Calculated properties

bare C54-TiSi2(001), surface Ti atom (bonded to 8 Si, and to 5 C of the adsorbate; 0.4 Å above the adsorbate-free surface's top heavy atom) beside intact adsorbed HfCp(NMe2)3, coverage 0.64 per nm² / RPBE ΔSCF on r2SCAN+rVV10 geometries (remark: its lab check passed, but had no case like this; the thin slab distorts; the surface is metastable, as it has a lower form; partly dissociated, with a bond stretched by over 18%; at best metastable, as a reacted form is lower) / Ti 2p3/2 core-level shift with respect to the substrate line: 0.85 eV
clean TiN(100) surface, surface Ti atom (bonded to 5 N, and to N of the adsorbate; level with the adsorbate-free surface's top heavy atom; one of 2 alike) beside the adsorbed product of the step Zr(NMe2)4 → Zr(NMe2)3* + NMe2*, coverage = 0.86/nm2 / r2SCAN ΔSCF on r2SCAN+rVV10 geometries (remark: its lab check passed, but had no case like this; the program warned about the relaxation's electronic state; the product may have lower forms) / Ti 2p3/2 core-level shift with respect to the substrate line: -0.01 eV / Ti 2p3/2 CLS in the initial-state approximation, relative to the substrate peak: 0.00 eV / Ti 2p3/2 core-level shift from the substrate line (final-state part only): -0.01 eV
hydroxylated anatase TiO2(001), with 4.7 terminal OH per nm², surface Ti atom (bonded to 5 O, and to O of the adsorbate; 1.5 Å below the adsorbate-free surface's top heavy atom) beside adsorbed atomic O, coverage 0.78 per nm² / r2SCAN ΔSCF on r2SCAN+rVV10 geometries (remark: the real surface's full reconstruction is left out; a bond of the surface opens; less sure for a transition metal in a compound) / Ti 2p3/2 core-level shift with respect to the substrate line: -0.35 eV / Ti 2p3/2 CLS in the initial-state approximation, relative to the substrate peak: -0.63 eV / Ti 2p3/2 core-level shift from the substrate line (final-state part only): 0.28 eV
bare monoclinic-phase ZrO2 (-111) substrate, Ti atom (bonded to 4 Cl, and to O of the surface) of intact adsorbed TiCl4, coverage = 0.75/nm2 / r2SCAN ΔSCF on r2SCAN+rVV10 geometries (remark: not checked against measurements; less sure, as electrons probably drifted into a level that the hole pulls down; less sure for a transition metal in a compound) / Ti 2p3/2 BE shift from Ti with 4 bonded Cl neighbors in TiCl4 vapor: -1.76 eV / final-state effect on the Ti 2p3/2 core-electron binding energy shift from Ti bonded to 4 Cl in gaseous TiCl4: -1.50 eV